HISS run on Rb4IrO4 in I4/m, (100) surface, 16.3 Å film (remark: not the ground state) finished: magnetization M = 0.3 μ_B/atom
HSE06 run on Al₆PdSr₂Zn in No. 148, In incorporated on the Al sublattice (In_Al), site fraction 1/24 finished: density of states within about 0.4 eV of the Fermi energy = 0.233 states/eV per atom
HSEsol run on MnP-type RhSb, (001) face, 6.3 Å thick film (remark: doubtful: it includes the strain energy of another functional's geometry) finished: specific surface energy = 1.2 J m-2
r2SCAN run on Ca4O3F2 in C2/m (remark: doubtful) finished: m_h* (harmonic average over directions) = 1.702 mₑ
r2SCAN run on monoclinic C₅V₆ in No. 12, neutral vanadium vacancy (Vac_V) (site 2 of 2), 33 atoms/cell finished: density of states within about 0.4 eV of the Fermi energy = 0.426 states/eV per atom
HSE06 run on GeHf₂ in No. 140, Sb incorporated on the Ge sublattice (Sb_Ge), site fraction 1/8 finished: density of states within about 0.4 eV of the Fermi energy = 0.281 states/eV per atom
HSE06 run on tetragonal SiU₃, (101) face, 9.7 Å thick film finished: E_vac − E_F = 3.6 eV
PBEsol run on Hf₂N₂Se in No. 71 finished: E_f = -1.7 eV atom⁻¹
r2SCAN run on AuCu in No. 166, (101̄0) face, 12.2 Å thick film finished: specific surface energy = 1.2 J m-2
r2SCAN run on CCoLa in No. 14, (010) face, 9.3 Å thick film finished: E_vac − E_F = 2.5 eV
r2SCAN run on Bi₂OS₂ in No. 36, Sb incorporated on the Bi sublattice (Sb_Bi) (3-fold site), site fraction 1/12 finished: substitutional energy = 0.2 eV
HSE06 run on ScZrGe in P4/nmm finished: density of states within about 0.2 eV of the Fermi energy = 0.385 states/eV per atom
TASK run on BC₄N₄Rb in No. 88, neutral C-on-B antisite (C_B), 40 atoms/cell finished: total spin magnetic moment of the cell = 0.995 μB, maximum local spin moment = 0.078 μB
MGGAC run on GeSi₂Ti₅ in No. 40 finished: density of states within about 0.4 eV of the Fermi energy = 0.637 states/eV per atom
r2SCAN run on Ta2Ni3 in P4/nmm, (110) surface, 4.4 Å film finished: average nearest-neighbour interatomic distance = 2.410 Å, z_max − z_min of the slab's atomic positions = 2.199 Å, shortest interatomic distance d_min = 2.406 Å
PET-OMat-S (machine-learned potential) run on Cd₃RhYZn in No. 160 finished: bulk modulus = 85 GPa
r2SCAN run on Au₁₃Pt₂ in No. 2, neutral interstitial Pt (Ptᵢ), 30 atoms/cell finished: density of states within about 0.4 eV of the Fermi energy = 0.334 states/eV per atom
PET-MAD-S 1.6 (machine-learned potential) run on GeSi₄ in No. 88, Sb incorporated on the Ge sublattice (Sb_Ge), site fraction 1/8 finished: substitutional energy = 0.6 eV
mBEEF run on Si₈TiV₂Zr in No. 1, neutral N interstitial (Nᵢ), 36 atoms/cell finished: density of states within about 0.4 eV of the Fermi energy = 0.409 states/eV per atom
HSE06 run on CN₃Nb₂Ti₂ in No. 99 finished: density of states within about 0.2 eV of the Fermi energy = 0.333 states/eV per atom
PBEsol run on Rb2VCl3F in Immm (remark: not the ground state) finished: bulk modulus = 30 GPa
r2SCAN run on WC-type NW, Sr incorporated on the W sublattice (Sr_W), site fraction 1/18 finished: substitutional energy = -0.8 eV
HSE06 run on Sr2Sc2O5 in C2/m, (010) surface, 8.2 Å film finished: ionisation energy = 5.2 eV
PBEsol+DMFT run on NiCu, (001) film, about 12 Å thick finished: calculated band-gap energy = 0.0 eV
PBEsol run on Cu₇Pt₄Rh in No. 164, Ag incorporated on the Pt sublattice (Ag_Pt) (site 1 of 2), doped with 6.25% silver finished: density of states within about 0.4 eV of the Fermi energy = 0.550 states/eV per atom
r2SCAN run on NbS in P3m1, Si substituting for Nb, 1 in 18 finished: substitutional energy = 3.2 eV
PBEsol run on Co₃Cr in No. 194, (0001) face, 5.9 Å thick film (remark: doubtful) finished: density of states within about 0.2 eV of the Fermi energy = 0.839 states/eV per atom, spin polarization P close to the Fermi level = -65.97 %, maximum local spin moment = 1.935 μB
r2SCAN run on LiNi₂Si in No. 225, (110) face, 3.9 Å thick film finished: average nearest-neighbour interatomic distance = 2.385 Å, z_max − z_min of the slab's atomic positions = 3.452 Å, shortest interatomic distance d_min = 2.287 Å
r²SCAN+SOC run on Heusler InPd₂Sc, (110) face, 9.2 Å thick film finished: E_vac − E_F = 4.0 eV
PBEsol run on As₂In₅N₂Sb in No. 8, (010) face, 6.0 Å thick film finished: CBM depth below vacuum = 4.3 eV
PBEsol+U run on CuLa₃Se₇Sn in No. 173, Br incorporated on the Se sublattice (Br_Se) (site 1 of 3), site fraction 1/14 (remark: doubtful: it relaxed to a cell whose proportions differ from the given one's by over 8%) finished: total spin magnetic moment of the cell = 0.500 μB, maximum local spin moment = 0.083 μB
r2SCAN run on A15 Mo3Al in Pm-3n finished: density of states within about 0.4 eV of the Fermi energy = 0.426 states/eV per atom